Simulation summary

compound, symmetry, system, functional, remark, result
TiN(100) (clean surface), -, "benzaldehyde adsorbed, slab cell with a surface area of 1.16 nm²", r2SCAN+rVV10, -, "change in the cell's dipole moment on adsorption (positive if its positive end points outward) -0.38 e Å; change in work function on adsorption 0.57 eV; zero-point correction to the adsorption energy -0.03 eV; harmonic entropy of adsorption (250 °C, 1 bar) -211 J/(mol K)"
gas-phase dissociative ionization e⁻ + EtCpH → C6H7 (SMILES [CH2]C1=CC=CC1) + CH3⁺ + 2 e⁻, -, parent molecule: 1-ethylcyclopentadiene, PBE0-D3(BJ)//ωB97X-D3(BJ), -, thermochemical threshold energy at 0 K 12.80 eV
amorphous SiO2 slab with 4.1 Si-bound CH3 groups per nm² of surface, -, "etch step (*O)3Si(CH3) + H2O(g) → (*O)2Si(CH3)(OH) + *OH (H2O breaking the Si-O back bond), reacting Si initially has nearest neighbors O at 1.61, 1.64 and 1.66 Å and C at 1.84 Å and loses its bond to the one at 1.66 Å, 1.45 nm² cell", HSE06-D3(BJ)//r2SCAN+rVV10 with a ωB97M-V cluster correction, r2SCAN+rVV10 missed its lab check on barriers; may include the release of crowding strain; one patch of a glass that a learned potential made; one site of one small amorphous model, activation barrier (from the adsorbed state) 1.69 eV; transition-state energy (relative to the separated reactants) 1.30 eV; reverse barrier 2.34 eV
free-standing (011) slab of polar orthorhombic (Pca21) HfO2 with 8 cation layers, -, "polar axis [001], 1 added O (peroxo) per side per 37 Å² cell", PBEsol on r2SCAN+rVV10 geometries, not checked against measurements; includes the effect of the field from its faces' net charge; it may have no barrier to the lower form; only metastable, "excess energy per surface area (mean of both faces, relative to the crystal and free O2 at 0 K) 1.748 J/m²; energy relative to the bulk monoclinic (P21/c) phase and free O2 at 0 K 566.4 meV per cation"
the aqueous reaction H2O2 + Y(OH)2(OYCl2(H2O))(H2O) → YCl2(OOH)(H2O) + Y(OH)3(H2O), -, "undissociated molecules at 1 mol/L in pure water, no explicit solvent", ωB97M-V/C-PCM//B3LYP-D4, checked against only a few measurements, Gibbs energy of reaction at 25 °C 31.4 kJ/mol
reaction SiFBr2I(g) + e⁻ → SiBr2I⁺(g) + F(g) + 2e⁻, -, -, r2SCAN-D4//ωB97X-D3(BJ), not checked against measurements, thermochemical threshold energy at 0 K 13.70 eV
a-In-Ga-Zn-O (In:Ga:Zn = 1:1:2) containing an O_i defect, -, "at a site where it rests at charge 0 as a peroxide ion, with O bonded to In at 2.17 Å, Zn at 2.25 Å, In at 2.31 Å, and O bonded to Zn at 1.95 Å, In at 2.12 Å", DFT-r2SCAN, "a learned potential made the glass; not checked against measurements, and a related check on crystals missed; the RPA puts such levels lower in energy; one site in one model", transition level below conduction band (0/-2) 1.00 eV
electron-attachment-induced dissociation of gaseous MoCl into Cl⁻ and a neutral molybdenum atom, -, -, ωB97M-V//ωB97X-D3(BJ), not checked against measurements, thermochemical threshold energy at 0 K 0.26 eV
MoO(CH2CHCH2)/Mo(321) adsorption system, -, -, rev-vdW-DF2, -, shortest bond from adsorbate Mo to surface Mo 2.48 Å; shortest bond from adsorbate C to surface Mo 2.17 Å; shortest bond from adsorbate H to surface Mo 2.15 Å; shortest bond from adsorbate O to surface Mo 2.01 Å; Mo-C bond length within the adsorbate 2.26 Å; longest C-C bond length within the adsorbate 1.51 Å
beta′-NbRu, -, r2SCAN-relaxed structure, LAK + Boltzmann transport with a constant mean free path, not checked against measurements; the lattice has imaginary phonons at 295 K in one or more functionals, "transverse orbital magnetoresistance Δρ/ρ (averaged over three axes, with field times mean free path at 100 T nm) 0.39 %; transverse orbital magnetoresistance Δρ/ρ (averaged over three axes, with field times mean free path at 1000 T nm) 18 %; longitudinal orbital magnetoresistance Δρ/ρ (averaged over three axes, with field times mean free path at 100 T nm) 0.20 %; longitudinal orbital magnetoresistance Δρ/ρ (averaged over three axes, with field times mean free path at 1000 T nm) 7.2 %"
GaN, P63mc, "ordered alloy with Si on 1 of 8 N sites, wurtzite structure, neutral Ga8N7Si cell of symmetry P3m1, in tension along [0001], other stresses relaxed", DFT-r2SCAN, -, true tensile stress (at 10% tensile strain) 21.5 GPa; true tensile stress (at 10.3% tensile strain) 21.1 GPa; true tensile stress (at 12.5% tensile strain) 17.4 GPa
amorphous TiO2, -, "one Ne atom, at one cell's bottleneck, in a ring of 7 Ti and 7 O atoms, centred 1.62 Å from the nearest atom of the undisturbed glass, closest contact Ne to O 2.18 Å", r2SCAN on r2SCAN+rVV10 geometries, not checked against measurements; a learned potential made the glass; bonds of the glass change; the barrier is only a lower bound for its path, "barrier to permeation (highest point of the easiest path through the glass, relative to the free gas) 2.14 eV; barrier to diffusion (highest point of the easiest path through the glass, relative to the lowest site) 1.80 eV"
near-interface N-Si2 dangling bond in the Si4O5N2/Si(001) system, -, "3.7 Å into the amorphous Si4O5N2 from interface 2, total charge 0, reaction: N-H + H′2 → N-H′ + HH′", r2SCAN + harmonic transition-state theory, one path at one site in one model; only H's modes are counted; no tunnelling; not checked against measurements, "kinetic isotope effect on the forward rate, hydrogen over deuterium (at 125 °C) 3.3; kinetic isotope effect on the forward rate, hydrogen over deuterium (at 400 °C) 2.6; kinetic isotope effect on the reverse rate, hydrogen over deuterium (at 125 °C) 3.7; kinetic isotope effect on the reverse rate, hydrogen over deuterium (at 400 °C) 2.8"
RuAl2, No. 139, r2SCAN-relaxed structure, r2SCAN+SOC + Boltzmann transport with a constant relaxation time, "the same calculation in r2SCAN missed its lab check on Hall coefficients for a constant mean free path; its Fermi surface is small, so slight doping could change this greatly; it has a gap, or nearly one, in some functional, so may be no metal", ordinary weak-field Hall coefficient at 295 K (negative if electron-like) (field along a) 891 ×10⁻¹⁰ m³/C; ordinary weak-field Hall coefficient at 295 K (negative if electron-like) (field along c) 621 ×10⁻¹⁰ m³/C; ordinary weak-field Hall coefficient at 295 K (negative if electron-like) (averaged over directions) 801 ×10⁻¹⁰ m³/C
(O2)_i in a-InZnO (In:Zn = 1:3), -, "at a site beside a void where it rests at charge 0 as a triplet O2 molecule, with O bonded to Zn at 2.36 Å, and O bonded to Zn at 2.31 Å, Fermi level at the conduction band minimum, against O2 gas", DFT-r2SCAN, "a learned potential made the glass; not checked against measurements, and a related check on crystals missed; without dispersion; one site in one model; includes a lasting rearrangement of the glass", formation energy (charge 0) 1.86 eV
polar o-Hf0.5Zr0.5O2 co-doped with cation-site Ga (3.12%) and anion-site F (1.56%), -, "stress-free cell, one SQS of composition Zr16Hf15GaO63F, uniform +P to -P reversal, polar ↔ spacer layers", DFT-r2SCAN, not checked against measurements, "energy of the reversed state relative to the start, with the dopants left in place 14.9 meV per formula unit; spontaneous polarization (half the charge switched along c) 48.7 μC/cm²"
gas-phase ion-pair formation e⁻ + AlH2(vinyl) → AlH(vinyl)⁺ + H⁻ + e⁻, -, -, r2SCAN-D4//ωB97X-D3(BJ), not checked against measurements, thermochemical threshold energy at 0 K 9.55 eV
gas-phase reaction CH3CHNC(CH3)NC(CH2)CH3 → CH3CHNCNC(CH2)CH3 + CH3, -, -, a collision-limit estimate on PBE0-D3(BJ) with Lindemann falloff, not checked against measurements, "log10 of an upper bound on the rate constant in s⁻¹ (300 °C, in 100 Pa of N2) -9.5"
near-interface oxygen vacancy in a-Al2O3/a-In3GaZn2O8, -, "0.6 Å into the amorphous In3GaZn2O8 from interface 2, total charge +2, reaction: H in the O vacancy + H on a nearby anion → the vacancy + H2", DFT-r2SCAN, "one path at one site in one model; the end was held apart, and is no minimum; the reactants have a lower arrangement; not checked against measurements", reaction energy (final less initial state) 1.03 eV
"Si(100)-(2×1) with two H atoms per dimer, one at each end", -, "surface Si atom (bonded to 3 Si, and to N of the adsorbate; 1.2 Å below the adsorbate-free surface's top heavy atom) beside reacted NF3 (split into FN (on Si) and 2 × F (on Si)), adsorbed at a surface density of 0.85 × 10¹⁴ per cm²", HSE06 ΔSCF on r2SCAN+rVV10 geometries, other products may be lower, "core-level Si 2p3/2 binding energy (from the vacuum level of the adsorbate-free surface, calibrated to one measured line) 104.65 eV; core-level Si 2p3/2 binding-energy shift (relative to the substrate's own line) 0.74 eV"
clean (110) surface of tungsten, -, "reaction [C5H7O2]* + Hf(NEtMe)4 → NEtMe* + [C5H7O2]Hf(NEtMe)3* (Hf(NEtMe)4 = tetrakis(ethylmethylamido)hafnium) at a full inhibitor layer of acetylacetone (enol) (bound by Hacac → C5H7O2* + ½ H2; 2.7 per nm²), surface cell area 1.48 nm², p = 10 Pa", transition-state theory on rev-vdW-DF2//r2SCAN+rVV10, "not checked against measurements; from a constrained structure, not a true saddle; the final products' energy is unknown; with estimated vibrations", "log10 of the net rate per site in s⁻¹, ignoring competing reactions (150 °C) -58.1; log10 of the net rate per site in s⁻¹, ignoring competing reactions (250 °C) -48.4; log10 of the net rate per site in s⁻¹, ignoring competing reactions (350 °C) -41.7"
MoSi2 (molybdenum disilicide), No. 139, "C11b, (110) biaxial tension, in-plane ε1 = ε2, out-of-plane σ3 = 0", DFT-r2SCAN, past the first instability in r2SCAN, "in-plane normal stress (along [001], at the highest stress, positive in tension) 35.6 GPa; in-plane normal stress (perpendicular to [001] in the plane, at the highest stress, positive in tension) 33.6 GPa; shortest Mo-Si distance (among the unstrained crystal's neighbours, at the highest stress) 2.58 Å; longest Mo-Si distance (among the unstrained crystal's neighbours, at the highest stress) 3.06 Å; shortest Si-Si distance (among the unstrained crystal's neighbours, at the highest stress) 2.73 Å; longest Si-Si distance (among the unstrained crystal's neighbours, at the highest stress) 3.07 Å"
5-layer stack of BN in Ab Ca Bc Ab Ba stacking, -, "bottom-up stacking notation, uppercase anions", r2SCAN+rVV10, -, spacing between the facing atomic planes of layers 1 and 2 (from the bottom) 3.277 Å; spacing between the facing atomic planes of layers 2 and 3 (from the bottom) 3.264 Å; spacing between the facing atomic planes of layers 3 and 4 (from the bottom) 3.261 Å; spacing between the facing atomic planes of layers 4 and 5 (from the bottom) 3.285 Å
amorphous 1:2:1 indium-gallium-zinc oxide, -, "Zn atom (neighbours O at 1.91, 1.94, 2.06 and 2.10 Å; nearest metal Zn at 2.77 Å; 3.77 Å from the defect) at interstitial H (charge +1; as a hydroxyl; nearest metals Ga at 2.5 Å, Ga at 2.5 Å, In at 2.6 Å, Ga at 2.9 Å and Ga at 3.3 Å)", DFT-r2SCAN, "not checked against measurements; a learned potential made the glass; without the cell's charged background, about 0.2 eV higher per unit of positive charge; with the core hole its sign may differ", initial-state Zn 1s binding-energy shift (relative to its element's mean in the defect-free film) 0.50 eV; initial-state Zn 1s binding-energy shift (relative to the same atom without the defect) 0.36 eV
β-Si3N4(10-10) with a mixed termination of 4.5 NH2 nm⁻² and 4.5 NH nm⁻², -, "etch step (*N)3Si(NH2) + HF(g) + HF(g) → (*N)2SiF(NH2) + *NH + HF(g) (HF breaking the Si-N back bond, with a second HF as the proton's relay), 1.32 nm² slab model", r2SCAN+rVV10, -, length of the new Si-F bond in the product 1.61 Å; length of the new N-H bond in the product 1.02 Å
Al/Rh-terminated RhAl(110) with H in a subsurface interstitial position, -, "H coverage 10.6 atoms/nm² (8 per cell), most weakly bound atom at its most stable subsurface site within 2.15 Å of the surface, the rest staying adsorbed", rev-vdW-DF2, -, "largest displacement of a host atom (in the cell, from all its H atoms together) 0.20 Å; strain energy of the host lattice (in the cell, from all its H atoms together) 0.57 eV"
Hf(NH)Br(ads) → Hf(NH)(ads) + Br(ads) on HfN(100) with mixed Hf/N termination, -, -, RPBE//rev-vdW-DF2, the program warned about an electronic state, activation barrier from the adsorbed reactant 0.85 eV
TiAl, P4/mmm, "free-standing 0.61 nm thick (001) film, indices of the four-atom cell, 3 atomic layers, both faces Al-terminated", DFT-r2SCAN, -, density of states at the Fermi level 0.375 states/(eV atom)
gas-phase dissociative electron attachment e⁻ + TiF4(NCMe) → TiF3(NCMe)⁻ + F, -, NCMe: acetonitrile, B2GP-PLYP-D3(BJ)//ωB97X-D3(BJ), not checked against measurements; a ground state's spin is unsure, thermochemical threshold energy at 0 K 4.61 eV
aqueous-phase reaction between SiF3(CH2SiH3) and H2O forming SiH3(CH3) and SiF3(OH), -, "1 M undissociated species in pure water, implicit solvent only", LC-ωPBE-D3(BJ)/SMD//B3LYP-D4, checked against only a few measurements, Gibbs energy of reaction at 25 °C -75.0 kJ/mol
gas-phase reaction NH3 + Si(O)(OSiH3)2 → Si(OH)(NH2)(OSiH3)2, -, "second reactant: a molecular model of a silanone, which is an Si=O; surface modeled: silica", ωB97X-D3(BJ), -, Hirshfeld charge on the Si at the reaction site in the product 0.57 e
low-density amorphous InGaZnO4 (5.53 g/cm³), -, "O atom (neighbours Ga at 1.91 Å (which has 5 O), In at 2.22 Å (5 O), In at 2.24 Å (5 O), In at 2.26 Å (5 O); 2.45 Å from the defect) at an O vacancy holding one H (charge +1; as H on metal; the missing O was bonded to 3 In and 1 Ga; nearest metals Ga at 1.9 Å, In at 2.5 Å, In at 2.5 Å, In at 2.6 Å and Ga at 3.3 Å)", LAK on r2SCAN geometries, "such values missed their lab check; a learned potential made the glass; the sign means little, as η is near 1", quadrupole coupling C_Q of ¹⁷O 1.06 MHz; field-gradient asymmetry η 0.86